First-principles data

Na2ScSbSe4 [P2/m] was studied in GGA-PBEsol, where its mean bond length between the Se site and its 6 nearest neighbours equals 2.890 Å.
SnGe5Se6 [P2/m] was studied in r²SCAN, where its mean bond length between the Se site and its 6 nearest neighbours equals 2.845 Å.
Within r²SCAN, Ti6C5Se [C2/m] is found to have a mean bond length between the Se site and its 6 nearest neighbours of 2.442 Å.